When FeBaP (space group P4/nmm, No. 129) is calculated with r2SCAN, the formation energy from the elements is -0.67 eV atom⁻¹.